We ran r²SCAN+rVV10 on a Si atom (bonded to 2 H and 2 N, and to O of the surface) of intact adsorbed SiH2(NHtBu)2 on bare, unpassivated (100) MgO (adsorption density 0.71 nm⁻²) and found that its bonded Si–H distance is 1.57 Å, its bonded Si–N distance is 1.79 Å, its d(Si–O_surf) is 1.72 Å and its vertical offset Δz from the highest non-H atom of the pre-adsorption surface is 1.9 Å.
When an In atom (bonded to 5 O; 3.84 Å from the defect) at an O vacancy (charge +2; the missing O was bonded to 1 In and 2 Ga; nearest metals In at 2.1 Å, Ga at 2.2 Å, Ga at 2.4 Å, Ga at 3.0 Å and Ga at 3.7 Å) in non-crystalline In-Ga oxide of metal composition In:Ga = 1:2 is calculated with DFT (r2SCAN) (remark: such values missed their lab check, which had only other elements; a learned potential made the glass; includes a lasting rearrangement of the glass), the ¹¹⁵In quadrupolar coupling constant C_Q is 186 MHz and the asymmetry parameter of the nuclear quadrupole interaction is 0.49.
We ran DFT (r2SCAN) on N at a vacancy of Ni near Ni on Si's site in NiSi (space group Pnma) (remark: not checked against measurements) and found that its formation energy relative to that of off-center N on Si's site is -0.21 eV.
We ran r²SCAN+rVV10//rev-vdW-DF2 on the reaction Ir(EtCp)(cod)* → Ir(cyclo[C(CHCH3)CHCHCHCH])(cod)* + H* on Ir(211) (cod: 1,5-cyclooctadiene) (remark: this method puts whole depositions too far uphill; an adsorbate's ring lies on the surface, and has nearly left its metal) and found that its ΔE_r (each adsorbed species calculated separately) is -1.17 eV.
We ran DFT-PBEsol on the band of the bend of OH bonded to two Al (the 2nd highest in wavenumber of 3 such; 2 modes per cell) at the reacting site before the step O-H* + SiPh(OMe)3 → O-SiPh(OMe)2* + MeOH on hydroxylated α-Al2O3(0001) with a bridging OH density of 15.3 nm⁻² (1.4 nm² supercell) (remark: not checked against measurements; less sure, as it couples to atoms that were held) and found that its IR intensity per cell with the field normal to the surface is 5.7 km/mol.
When the SrO (210) surface (space group #225) (16.2 Å slab cut with a step profile, in-plane cell lengths 5.16 and 11.54 Å, Sr lying 1.05 Å inward of the outermost atom) is calculated with DFT (r2SCAN) (remark: may depend on the slab's thickness), the Bader charge is 1.53 e and the nearest Sr–O separation is 2.409 Å.
When the (C_O + Ta_Hf) complex in monoclinic HfO2 (charge -1, on the O site with 4 Hf at 2.14 to 2.25 Å, atom: Ta with 1 C at 1.96 Å and 6 O at 2.02 to 2.28 Å, part of the defect) is calculated with PBEsol ΔSCF on r²SCAN geometries (remark: such values missed their lab check, which had only other elements; the frozen core may make Ta's shifts 10 to 20% too large), the Ta 4f core-level binding energy shift relative to substitutional Ta on the Hf site in charge state +1 is -1.96 eV.
When one adsorbed antimony atom at a step with a triangular microfacet (B type) on the (0001) surface of titanium is calculated with transition-state theory on PBEsol (remark: the same calculation in r2SCAN+rVV10 missed its lab check on barriers; the prefactor is assumed, and may be tenfold off; only a scale, as the barrier is under 3 kT), the exchange rate per path for step descent at 25 °C is 1.5e+12 s⁻¹, the exchange rate per path for step descent at 100 °C is 1.6e+12 s⁻¹, the exchange rate per path for step descent at 250 °C is 1.7e+12 s⁻¹ and the exchange rate per path for step descent at 400 °C is 1.7e+12 s⁻¹.